DFT results

## YAuZn2Al (Imm2)
r2SCAN meta-GGA results
nearest neighbours (Zn–Zn): 2.50 Å
nearest neighbours (Au–Zn): 2.51 Å
nearest neighbours (Zn–Al): 2.55 Å
nearest neighbours (Y–Zn): 3.14 Å

## BaF₂Fe₂O₇P₂ (Pmmn)
r2SCAN+U results
bulk over shear modulus: 2.35
longitudinal sound speed: 5.71 km/s
transverse sound speed: 2.97 km/s
mean sound speed: 3.33 km/s
Debye temperature: 417 K
minimum lattice thermal conductivity: 1.2 W/(m K)

## Sc2MgGa3 (Fmmm)
r2SCAN meta-GGA results
colour CIELAB (L*): 78
colour CIELAB (a*): 0.00
colour CIELAB (b*): 1
colour CIELAB (C*): 1

## AlMg₆S₈ (Fm3̄m)
r2SCAN meta-GGA results
states at the Fermi level per eV per atom of its element (Al 3p): 0.075
states at the Fermi level per eV per atom of its element (S 3p): 0.97

## Au₂Ba₂Ge (C2/m)
r2SCAN meta-GGA results
electrons per atom (filled shells, Ge 4p): 3.7
band centre from the Fermi level (filled shells, Ge 4p): -1.91 eV

## NiPt₆Rh₅ (Immm)
r2SCAN meta-GGA results
states at the Fermi level per eV per atom of its element (Ni 3d): 1.41
states at the Fermi level per eV per atom of its element (Rh 4d): 1.58
states at the Fermi level per eV per atom of its element (Pt 5d): 1.00

## Nb2RhAl3 (P63/mmc)
r2SCAN meta-GGA results
mean Bader basin volume (Nb): 17.1 Å³
mean Bader basin volume (Rh): 27.3 Å³
mean Bader basin volume (Al): 10.3 Å³

## Ba₂CaCu₂MoO₈ (P4/mmm)
HSE06 hybrid DFT results
calculated band gap: 0.00 eV

## Ag₂Cl₆CuNa (P1)
HSE06 hybrid DFT results
calculated least direct gap: 1.11 eV

## CrMoPt₆ (P4/mmm)
r2SCAN+SOC results
magnetic anisotropy constant: -2.37 MJ/m³
magnetic anisotropy energy: -1.8 meV per magnetic atom
spin magnetisation: 0.45 T

## NaBaTbBr6 (P-31c)
r2SCAN+rVV10 results
remark: 4f levels left out
energy above hull: 46 meV/atom
density: 4.16 g/cm³

## Cd₅O₆Zn (C2/m)
r2SCAN meta-GGA results
hole mass (at 29° from a): 0.83 m_e
hole mass (at 29° from the normal to the ab plane): 1.2 m_e
hole mass (along b): 1.7 m_e